Computed values

| formula | case | functional | remark | result |
|---|---|---|---|---|
| gaseous NiBr | name: nickel monobromide | binary-encounter-Bethe (BEB) theory on Hartree-Fock orbitals with an ωB97M-V threshold | not checked against measurements; Hartree-Fock's electronic state may differ from DFT's | peak total electron-impact ionization cross section 7.90 Å²; electron energy at the peak of the ionization cross section 72 eV |
| O interstitial solute at the Sigma 5 (210) symmetric tilt grain boundary with tilt axis [001] in CsCl-type RuAl | one solute per 1.19 nm² of boundary area | GGA-PBEsol | not checked against measurements | Rice-Wang change in the work of separation per solute atom (negative if embrittling) (solute at its most stable site on either fracture surface) -1.75 eV |
| MoO2Br adsorbed on the Mo (111) facet | - | rev-vdW-DF2 | this method missed its lab check | adsorption energy (negative if bound) -7.01 eV; formation energy (against Mo(s), HBr(g), H2O(g) and H2(g)) -5.30 eV |
| aqueous-phase scission of the germanium–oxygen bond in GeCl3-OGeH3 (a molecular model for GeO2) by HCl | associative route in 1 M pre-associated etchant with 3 extra explicit solvent waters | ωB97M-V/SMD//B3LYP-D4 | this method missed its lab check | electronic energy of the product complex relative to the separated reactants -28.0 kJ/mol |